Simulation summary

[r2SCAN+rVV10] In4Se3S (space group R3m): cell volume per atom = 28.7 Å³/atom
[r2SCAN meta-GGA] monoclinic zinc diarsenide, temperature: 300: highest principal lattice thermal conductivity (LTC) at room temperature from an r2SCAN phonon BTE calculation = 10.26 W/m·K, κ_L (avg., isotopically pure, 300 K, r2SCAN-BTE) = 8.33 W/m·K, Γ_4ph/Γ_total of heat-carrying phonons at room temperature (r2SCAN, BTE) = 6.6 %, MFP below which phonons contribute 50% of κ_lat at room temperature (r²SCAN, BTE) = 130.4 nm, lattice thermal conductivity κ_a at room temperature from r2SCAN BTE calculations = 7.34 W/m·K, BTE-calculated b-direction phonon thermal conductivity κ_ph at room temperature in r2SCAN = 7.25 W/m·K